compound & space group & case & functional & remark & result & experiment \\
\hline
Al2Ga2InN5 & R3m, no. 160 & substitutional O on the N site (ON) (next to 3 Al and 1 Ga), doped with 20% oxygen & r²SCAN & - & a-axis length 3.185 Å; length of lattice vector c 44.38 Å; change in cell volume per atom 10.00 % & - \\
PbPd2Lu2 & P4/mbm, no. 127 & neutral Lu monovacancy (VLu), supercell size: 30 atoms, reference: pure elements & LAK & doubtful: it includes the strain energy of another functional's geometry & ΔE_f 2.1 eV & - \\
beta-HgS & F-43m & (110) surface, 4.2 Å film & PBEsol+D3(BJ) & - & specific surface energy 0.5 J/m^2 & - \\
ScBaO2I & Cmcm, no. 63 & (100) surface, 9.1 Å slab & revPBE & - & electron affinity 3.6 eV & - \\
MgGeAs2 (magnesium germanium arsenide) & Pna21, no. 33 & (010) surface, 4.2 Å slab & PBEsol+D3 & - & calculated E_g 1.3 eV & - \\
FeB (iron monoboride) & Pnma, no. 62 & (001) surface, 7.9 Å slab & PBEsol & - & WF 4.8 eV & FeB (Pnma): work function 3.6 eV \\
rhombohedral aluminum carbide & - & neutral C monovacancy (VC) (6-fold site), calculated in a cell of 28 atoms & PBEsol & doubtful & net spin magnetic moment per cell 0.463 Bohr magnetons; maximum site-projected spin moment 0.018 Bohr magnetons & - \\
BiPd & P63/mmc, no. 194 & substitutional As on the Bi site (AsBi), 1 out of 16 & PBE & - & energy of substitution 0.3 eV & - \\